We ran transition-state theory on rev-vdW-DF2//r2SCAN+rVV10 on the reaction N-H* + MoO2Cl2 → N-MoO2Cl* + HCl at a full inhibitor layer of acetylacetone (enol) (bound by Hacac + NH2* → C5H7O2* + NH3; 3.4 per nm²) on amorphous Si3N4 with 4.3 NH2 and 4.3 NH per nm² (1.16 nm² cell, gas at 10 Pa) (remark: not checked against measurements; from a constrained structure, not a true saddle; its edge-sharing tetrahedra may be unusually reactive; one patch of a glass that a learned potential made; the slab has a lower form; with estimated vibrations) and found that its log10 of the rate constant of the reaction from the adsorbed state in s⁻¹ (400 °C) is -15.9. We ran DD-PBE0 on O at an interstitial site in amorphous In-Ga-Zn oxide (In:Ga:Zn = 5:1:3 at. ratio) (site where the defect of charge 0 relaxes into a peroxide species, one O with Ga and In neighbors at 1.87 and 2.20 Å, its partner with Zn neighbors at 1.98 and 2.07 Å) (remark: a learned potential made the glass; not checked against measurements, and a related check on crystals missed; a single hole may be bound too weakly; one site in one model) and found that its transition level below conduction band (0/-1) is 0.55 eV, its transition level below conduction band (-1/-2) is 1.12 eV, its transition level above valence band (0/-1) is 2.33 eV and its transition level above valence band (-1/-2) is 1.75 eV. When the W-N pair (W_In–N_O) in bixbyite In2O3 in Ia-3 (charge +2, on the In site with 6 O at 2.13 to 2.23 Å, atom: O with 1 W at 1.91 Å and 3 In at 2.29 to 2.42 Å, 1.9 Å from the defect) is calculated with DFT-r2SCAN, the Bader charge of O (ground state) is -1.21 e and the change in the Bader charge of O (from the perfect crystal) is 0.08 e. When the dissociation of adsorbed N(CH3)3 into adsorbed CH3N(CH2)CH3 and H on Pt(111) is calculated with harmonic transition-state theory on rev-vdW-DF2 (remark: this method missed its lab check on barriers), the log10 of the forward rate constant in s⁻¹ (200 °C) is 8.5, the log10 of the forward rate constant in s⁻¹ (300 °C) is 9.7, the log10 of the forward rate constant in s⁻¹ (400 °C) is 10.5, the log10 of the backward rate constant in s⁻¹ (300 °C, per site at unit coverages) is 7.5 and the log10 of the reaction probability per collision from the gas (300 °C) is 0.0. When the gas-phase ion-pair formation e⁻ + CpH → C5H5⁺ (SMILES [C]1=CCC=C1) + H⁻ + e⁻ (parent molecule: cyclopentadiene) is calculated with ωB97M-V//ωB97X-D3(BJ) (remark: not checked against measurements), the thermochemical threshold energy at 0 K is 12.19 eV. When an ordered monolayer of the amine C4H11N (R-NH2 → RNH2*, R = butyl) on W(110) (clean surface) (packing density 3.54 molecules/nm², 1 per supercell) is calculated with BEEF-vdW on rev-vdW-DF2 geometries (remark: not checked against measurements), the reaction energy per molecule (from the uncoated surface and the gas, negative if favourable) is -1.08 eV and the work function of the uncoated surface is 5.05 eV. When an O atom (bonded to 3 Ga; 3.46 Å from the defect) at an O vacancy holding one H (charge +1; as H on metal; the missing O was bonded to 2 In and 1 Ga; nearest metals Ga at 1.7 Å, In at 2.1 Å, In at 3.3 Å, In at 3.5 Å and Ga at 3.6 Å) in a-In–Ga–Zn–O with cation ratio In:Ga:Zn = 2:3:1 is calculated with DFT-r2SCAN (remark: not checked against measurements; a learned potential made the glass; without the cell's charged background, about 0.2 eV higher per unit of positive charge; with the core hole its sign may differ), the initial-state O 1s binding-energy shift (relative to its element's mean in the defect-free film) is -0.28 eV and the initial-state O 1s binding-energy shift (relative to the same atom without the defect) is -0.07 eV. We ran RPBE//r2SCAN+rVV10 on the etch step CH2F2(g) → CH2F (on 1 Hf and 1 O) + F (on 1 Hf) (CH2F2 breaking its C-F bond) on clean amorphous HfO2 surface (lateral cell area of 1.19 nm²) (remark: not checked against measurements; one patch of a glass that a learned potential made) and found that its adsorption energy before reaction (negative if bound) is -0.25 eV and its reaction energy (from the separated reactants to the product) is -2.00 eV. We ran rev-vdW-DF2//r2SCAN+rVV10 on the reaction GeH4(g) → GeH3* + H* (dissociative adsorption; GeH3 goes to the Ge atom and H to the Si atom) at the two atoms of one dimer (bare Si and bare Ge) on clean Si0.75Ge0.25(001)-2×1, strained to the lattice of Si (−1.0%) (2.36 nm² cell) (remark: r2SCAN+rVV10 missed its lab check on barriers; one random arrangement of the alloy; other bonds change too; the product isn't quite the equation's) and found that its reverse barrier is 1.77 eV. When Cu migration by the vacancy mechanism in Zr in P63/mmc (on Zr's site, paired with a vacancy of Zr) is calculated with DFT-r2SCAN (remark: this method missed its lab check on differences between solutes), the activation energy of diffusion with equilibrium vacancies is 3.07 eV and the activation energy of diffusion at a fixed vacancy concentration is 0.78 eV. When the F adatom on the (111) surface of Cu in Fm-3m (hcp-hollow adsorption of F midway between close-packed steps (type B, triangular microfacet), 3-fold coordinated by terrace Cu, F–F spacing 7.6 Å in the step direction, unreconstructed vicinal (332) with 11.7 Å terraces) is calculated with RPBE on rescaled PBEsol geometries (remark: not checked against measurements), the energy relative to its best terrace site is 0.03 eV. We ran HSE06-D3//r2SCAN+rVV10 on Ta(NMe2)5 adsorbed on bare α-Al2O3(0001) (coverage 0.73 per nm², reacted: split into TaC8H24N4 (on Al and O) and C2H6N (on Al), 1 Ta-N bond opened) (remark: not checked against measurements; other products may be lower) and found that its reactive adsorption energy from the gas (negative if exothermic) is -4.72 eV. When wurtzite GaN with B on 8.33% of the cation sites ((0001) film at +1% biaxial strain, one quasi-random Ga44B4N48 cell, uniform polarization reversal through the layered hexagonal structure) is calculated with DFT-r2SCAN, the spontaneous polarization (half the charge switched along c) is 134.0 μC/cm². We ran RPBE//rev-vdW-DF2 on the reaction SiBr4* → SiBr3* + Br* on Si-terminated tetragonal WSi2(112) (remark: the reactant is unbound in this method, so this means little) and found that its activation barrier from the adsorbed reactant is 0.40 eV. We ran r2SCAN+rVV10//rev-vdW-DF2 on the reaction cyclo[C(CC)CCCHCHCH]* → cyclo[CCCCHCHCH]* + C2* on Ru(10-15) (remark: not checked against measurements) and found that its reaction energy (each species adsorbed separately) is 0.07 eV. When a Cl atom (in ClMoO2; bonded to Mo) of the adsorbed product of the step MoO2Cl2 → MoO2Cl* + Cl* on bare hexagonal La2O3(0001) (coverage 0.83 per nm²) is calculated with PBEsol ΔSCF on r2SCAN+rVV10 geometries (remark: not checked against measurements; the product may have lower forms; a little less sure, as it converged slowly), the core-level Cl 2p3/2 binding-energy shift (relative to Cl bonded to Mo in gaseous MoO2Cl2) is -3.81 eV. We ran rev-vdW-DF2 on the band of the O-H stretch of hydrogen-bonded OH bonded to Si (one mode per cell) at the reacting site after the step O-HfCl3* + N2H4 → O-HfCl2(NHNH2)* + HCl (earlier: HfCl4 binds at O-H and loses Cl as HCl) on (101) surface of α-cristobalite SiO2 with 4.9 Q³ silanols/nm² (lateral cell size 1.6 nm²) (remark: not checked against measurements; the product may have lower forms) and found that its infrared intensity (per cell, field normal to the surface) is 240 km/mol. When gaseous MnO⁻ (quintet, anion of: manganese monoxide) is calculated with r2SCAN-D4//ωB97X-D3(BJ), the electronic energy of the septet relative to the quintet is 0.09 eV. We ran r2SCAN+rVV10 on the etch step (*Si)3SiBr + H(g) → Si-H-Si, with the radical bridging the two atoms whose bond has parted (H• breaking the Si-Si back bond) on Si(111):Br with one Br per top Si (lateral cell area of 1.15 nm²) (remark: its electronic state is in doubt) and found that its zero-point correction to the reaction energy (from the separated reactants to the product) is 0.18 eV. We ran ωB97M-V//ωB97X-D3(BJ) on gas-phase decomposition of the HONO⁻ anion to OH⁻ and neutral NO (parent molecule: nitrous acid) (remark: not checked against measurements) and found that its dissociation energy at 0 K is 0.70 eV. When wurtzite AlN with 16.7% Ca and 16.7% Hf on the cation sublattice ((0001) film, equibiaxial strain +1%, one SQS realization, cell contents Al32Ca8Hf8N48) is calculated with DFT (LDA) (remark: not checked against measurements), the static permittivity perpendicular to c (at fixed strain) is 10.20 and the static permittivity along c (at fixed strain) is 13.31. We ran transition-state theory on PBE0-D3(BJ) on the gas-phase reaction GeH3(iBu) → GeH4 + Me2C=CH2 (remark: not checked against measurements) and found that its log10 of the high-pressure rate constant in s⁻¹ (200 °C) is -26.7, its log10 of the high-pressure rate constant in s⁻¹ (300 °C) is -19.7 and its log10 of the high-pressure rate constant in s⁻¹ (400 °C) is -14.8. When oxygen interstitial (O_i) in amorphous InGaZnO4 (at a site where it rests at charge 0 as a peroxide ion, with O bonded to In at 2.12 Å, In at 2.16 Å, and O bonded to In at 2.11 Å) is calculated with DFT-r2SCAN (remark: a learned potential made the glass; not checked against measurements, and a related check on crystals missed; a single hole may be bound too weakly; one site in one model), the effective correlation energy U is 0.41 eV. We ran HSE06 (relaxed in HSE06) on nitrogen substituting for oxygen in amorphous indium gallium oxide with In:Ga = 1:5 (O site, first coordination shell in the undefected structure: 3 Ga at 1.83, 1.95, 1.95 Å) (remark: a learned potential made the glass; not checked against measurements, and a related check on crystals missed; the RPA puts such levels lower in energy; one site in one model) and found that its transition level below conduction band (+1/-1) is 0.80 eV.